Computed values

1. a free-standing (100) film of 6 cation layers cut from monoclinic (P21/c) HfO2, with 2 H2O taken up on each face per 27 Å² cell: r2SCAN+rVV10 (remark: not checked against measurements) interlayer relaxation between cation layers 1 and 2 relative to the bulk (numbered from the surface, averaged over both faces) 0.8 %, interlayer relaxation between cation layers 2 and 3 relative to the bulk (numbered from the surface, averaged over both faces) 0.0 %, interlayer relaxation between cation layers 3 and 4 relative to the bulk (numbered from the surface, averaged over both faces) 0.2 %
2. T-phase (P42/nmc) Hf<sub>0.5</sub>Zr<sub>0.5</sub>O<sub>2</sub> (100) film with 8 layers of metal ions and vacuum on both sides, indexed on a 3.6 × 3.6 × 5.2 Å cell, Hf and Zr in alternate planes, 2×1 cell, bare: r2SCAN+rVV10 (remark: this method missed its lab check; it may have no barrier to the lower form; only metastable) Δd_1,2/d<sub>bulk</sub> (cation layers counted from the higher-vacuum-level face) -10.0 %, Δd_2,3/d<sub>bulk</sub> (cation layers counted from the higher-vacuum-level face) 7.9 %, Δd_3,4/d<sub>bulk</sub> (cation layers counted from the higher-vacuum-level face) -1.1 %, Δd_4,5/d<sub>bulk</sub> (cation layers counted from the higher-vacuum-level face) 3.1 %, Δd_5,6/d<sub>bulk</sub> (cation layers counted from the higher-vacuum-level face) -1.6 %, Δd_6,7/d<sub>bulk</sub> (cation layers counted from the higher-vacuum-level face) 8.2 %
3. free-standing (100) slab of polar orthorhombic (Pca21) ZrO<sub>2</sub> with 6 cation layers, polar axis c, at +1.5% biaxial strain, bare: r2SCAN+rVV10 (remark: this method missed its lab check; it may have no barrier to the lower form; only metastable) interlayer relaxation between cation layers 1 and 2 relative to the bulk (numbered from the surface, averaged over both faces) 1.2 %, interlayer relaxation between cation layers 2 and 3 relative to the bulk (numbered from the surface, averaged over both faces) 0.9 %, interlayer relaxation between cation layers 3 and 4 relative to the bulk (numbered from the surface, averaged over both faces) 0.7 %